First-principles data

[DFT (r2SCAN)] amorphous 2:3:1 indium-gallium-zinc oxide, H atom (neighbours Ga at 1.65 Å (which has 3 O), Ga at 1.75 Å (4 O); nearest O at 2.53 and 2.53 Å) at an O vacancy holding one H (charge -1; as H on metal; the missing O was bonded to 1 In and 2 Ga; nearest metals Ga at 1.6 Å, Ga at 2.2 Å, In at 2.5 Å, Ga at 2.7 Å and Ga at 3.5 Å) (remark: such values missed their lab check, which had only other elements; a learned potential made the glass; it may ionize in a larger cell; metals trap two of the electrons, and in HSE06 such forms are almost never as stable as charge +1): quadrupole coupling C_Q of ²H = 0.099 MHz, field-gradient asymmetry η = 0.05
[r²SCAN ΔSCF on r²SCAN+rVV10 geometries] bare Cu(111), C atom (bonded to H, 2 C and Hf; one of 5 alike) of intact adsorbed HfCp(NMe2)3, coverage 0.67 per nm² (remark: not checked against measurements): initial-state part of the C 1s shift (relative to C bonded to H, 2 C and Hf in gaseous HfCp(NMe2)3, after adding the adsorbate-free surface's work function) = 1.80 eV
[rev-vdW-DF2] the reaction SiBrI2* → SiI2* + Br* on Si-terminated hexagonal MoSi2(10-11) (remark: not checked against measurements; the surface itself rearranges): reaction energy (each species adsorbed separately) = -0.83 eV
[r²SCAN+rVV10] pseudomorphic Fe on bare ZrN(100): biaxial misfit strain (positive if stretched) (against its own bcc (100)) = 13.4 %
[rev-vdW-DF2] the reaction Al(CH3)Br2* → Al(CH3)Br* + Br* on Al-terminated γ-TiAl(110) (remark: this method missed its lab check): activation barrier from the adsorbed reactant = 0.11 eV, energy of the transition state relative to the gas-phase reactant = -1.69 eV
[harmonic transition-state theory on r²SCAN+rVV10//rev-vdW-DF2] SiICH2CHCH2* -> SiCH2CHCH2* + I* on RhSi(011) with the MnP structure, Si-terminated, in the b < a < c setting (remark: the same calculation in rev-vdW-DF2 missed its lab check on barriers): log10 of the forward rate constant in s⁻¹ (200 °C) = 9.7, log10 of the forward rate constant in s⁻¹ (300 °C) = 10.2, log10 of the forward rate constant in s⁻¹ (400 °C) = 10.6, log10 of the backward rate constant in s⁻¹ (300 °C, per site at unit coverages) = 9.1
[DFT (r2SCAN)] amorphous Ru50Ta50 with one added K atom, optimized from starting points in the largest free-volume pockets, avg. over sites (remark: a learned potential made the glass): Bader charge of K (at the easiest hop's saddle) = 0.42 e, Bader volume of K (at the easiest hop's saddle) = 12.9 Å³, magnetic moment of K (at the easiest hop's saddle) = 0.0 μB, distance from K to its nearest atom (at the easiest hop's saddle) = 2.51 Å
[DFT (r2SCAN)] CuAu-ordered GaAlAs2 [P-4m2], Mo on Ga's site, an ordered alloy (remark: the spin is unsure): unpaired electrons (charge +1) = 2, local moment on the Mo atom (charge +1, in its PAW sphere) = 1.74 μB
[r²SCAN+rVV10] a free-standing (010) film of 6 cation layers cut from polar orthorhombic (Pca21) HfO2, polar axis c, with 4 H2O taken up on each face per 26 Å² cell (remark: not checked against measurements): effective coordination number in cation layer 1 (counted from the surface, mean of both faces) = 6.8, effective coordination number in cation layer 2 (counted from the surface, mean of both faces) = 6.9, effective coordination number in cation layer 3 (counted from the surface, mean of both faces) = 6.8
[ωB97M-V/SMD//B3LYP-D4] HF-mediated Ge–Si bond hydrolysis in Ge(SiH3)(OH)2–SiH3 (SiGe cluster model) in water, 3 additional explicit water molecules, 1 M etchant, direct pathway without adduct formation (remark: this method missed its lab check; ωB97M-V's barriers for Ge and SiGe are far above those from measured etch rates): gas-phase electronic part of the Gibbs energy barrier at 25 °C = 121.3 kJ/mol, continuum solvation part of the Gibbs energy barrier at 25 °C = -14.2 kJ/mol, zero-point part of the Gibbs energy barrier at 25 °C = 0.7 kJ/mol, thermal enthalpy part of the Gibbs energy barrier at 25 °C = -3.1 kJ/mol, entropic (-TΔS) part of the Gibbs energy barrier at 25 °C = 57.6 kJ/mol
[DFT (LDA)] layered hexagonal AlN doped with 33.3 cat% In, held flat, on a wurtzite-phase (0001) template at -1% epitaxial strain, single quasirandom Al32In16N48 supercell (remark: not checked against measurements): lattice constant a = 3.187 Å, lattice constant c = 4.998 Å
[B2GP-PLYP-D3(BJ)//ωB97X-D3(BJ)] gas-phase dissociation Mn(EtCp) → Mn + EtCp (remark: not checked against measurements): bond dissociation energy at 0 K = 2.28 eV
[rev-vdW-DF2] reaction RuO(OH)* + H* → RuO* + H2O* on the Ru(10-15) surface (remark: this method puts whole depositions too far uphill): reaction energy (each species adsorbed separately) = 0.37 eV
[transition-state theory on rev-vdW-DF2//r²SCAN+rVV10] amorphous Si3N4 with 4.3 NH2 and 4.3 NH per nm², reaction N-H* + Ru(EtCp)2 → N-Ru(EtCp)* + EtCpH (Ru(EtCp)2 = bis(ethylcyclopentadienyl)ruthenium) at a full inhibitor layer of acetic acid (bound by AcOH + NH2* → C2H3O2* + NH3; 4.3 per nm²), less one molecule per cell,, 1.16 nm² cell, gas at 10 Pa (remark: not checked against measurements; a spectator ligand has slipped on or left its metal; an unconfirmed saddle; its edge-sharing tetrahedra may be unusually reactive; one patch of a glass that a learned potential made; the slab has a lower form; with estimated vibrations): Arrhenius activation energy of the reaction from the adsorbed state (250 °C) = 2.93 eV, log10 of the rate constant of the reaction from the adsorbed state in s⁻¹ (250 °C) = -15.2, log10 of the reverse rate constant in s⁻¹ (250 °C) = 6.0, log10 of the reaction probability per collision (250 °C) = -26.8
[ωB97M-V//r²SCAN+rVV10] SnF4(001), reaction Sn* + 4 F* + 4 Al(CH3)3(g) → Sn vacancy + Sn(CH3)4(g) + 4 AlF(CH3)2(g) at a top Sn atom (originally bonded to 6 F), surface area of 1.65 nm² per cell (remark: r2SCAN+rVV10 missed its lab check on which materials etch): overall reaction energy per atom removed = -1.24 eV
[DD-r²SCAN + one-dimensional multiphonon theory with HSE06 coupling] monoclinic ZrO2 [P21/c], In on Zr's site, net spin 1 μB at charge 0 and 0 μB at charge -1 (remark: the same atoms are lower as another defect; the host also self-traps holes; from an extrapolated curve; near or past the s-wave limit, so it only shows fast capture; such values missed their lab check badly, and real capture can be far faster): direct multiphonon capture cross-section at 300 K (hole capture at charge -1) = 1.1e-12 cm²